Simulation summary

HfS2, free-standing 2D crystal, +3% in-plane uniaxial strain perpendicular to the shortest lattice vector, other dimensions fixed | DFT-PBE | ionization energy 6.53 eV
MoTe2, sheet | DFT-HSE06 | ionization energy 5.23 eV
ZrS2, sheet, -0.75% uniaxial strain along a shortest lattice vector | DFT-HSE06 | ionization energy 6.90 eV
S2Sn, free-standing 2D crystal, uniaxial strain of -1.6% parallel to the shortest primitive vector | WC | ionization energy 6.66 eV
PtSe2, free-standing 2D crystal, in-plane strain: +3%, biaxial | DFT-PBEsol | ionization energy 5.66 eV
WSSe, sheet | r2SCAN+rVV10 (remark: doubtful) | ionization energy 5.71 eV
B2InN3, free-standing 2D crystal, +0.75% in-plane uniaxial strain perpendicular to the shortest lattice vector | DFT-PBE | ionization energy 5.21 eV
ordered InSe0.5S0.5, free-standing 2D crystal, +4.8% uniaxial strain along the shortest lattice vector, other dimensions fixed | HSE06@PBE (remark: doubtful) | ionization energy 6.49 eV
As2S3, free-standing 2D crystal | DFT-PBEsol | ionization energy 5.78 eV
InGe2SbS5, sheet, +2.4% biaxial strain in its plane | DFT-r2SCAN (remark: doubtful) | ionization energy 5.79 eV
Sn2SSe, sheet, +1.6% uniaxial strain in its plane, at right angles to a shortest lattice vector | DFT-PBEsol | ionization energy 4.53 eV
CdSe2Sn, free-standing 2D crystal, lattice parameters set to SnHgSe2 values | SCAN (remark: doubtful) | ionization energy 5.67 eV
GaTe, free-standing 2D crystal, +3% in-plane uniaxial strain perpendicular to the shortest lattice vector, other dimensions fixed | PBEsol+D3(BJ) | ionization energy 5.18 eV
MoSe2, free-standing 2D crystal, in-plane strain: -2%, biaxial | LAK | ionization energy 5.45 eV
Cl4Cr3InO4, free-standing 2D crystal, in-plane strain: -1.5%, biaxial | DFT-PBEsol (remark: doubtful) | ionization energy 5.30 eV
GeS, free-standing 2D crystal | DFT (LDA) | ionization energy 4.75 eV
ordered Hf0.5Zr0.5Se2, free-standing 2D crystal | HSE06@PBE | ionization energy 5.89 eV
ordered Bi2S0.5Se2.5, free-standing 2D crystal | DFT-PBEsol | ionization energy 5.90 eV
MoSeTe, sheet | HSE06@PBE | ionization energy 5.05 eV
O3PdSe, free-standing 2D crystal, in-plane strain: +1.5%, biaxial | DFT-r2SCAN | ionization energy 5.65 eV
ordered GeS0.5Se0.5, free-standing 2D crystal | HSE06@PBE | ionization energy 4.41 eV
CaI8Pb3, free-standing 2D crystal | DFT-PBE | ionization energy 6.48 eV
Sc2Se2Te, sheet, on the lattice of Ga2Se2Te | RPBE | ionization energy 5.26 eV
CaHI, free-standing 2D crystal | PBE0@PBE | ionization energy 7.47 eV